Computed values

| formula | case | theory | remark | ²H quadrupole coupling constant C_Q [MHz] | asymmetry η_Q of the quadrupole coupling tensor |
|---|---|---|---|---|---|
| InGaZnO4 in the amorphous state | H atom (of a hydroxyl; nearest O at 1.042 and 1.43 Å; its O has Ga at 1.84 Å (which has 4 O), In at 2.12 Å (5 O)) at interstitial H (charge +1; as a hydroxyl; nearest metals Ga at 2.3 Å, In at 2.7 Å, In at 2.8 Å, Ga at 2.8 Å and In at 3.0 Å) | HSE06 on r2SCAN geometries | such values missed their lab check, which had only other elements; a learned potential made the glass | 0.116 | 0.15 |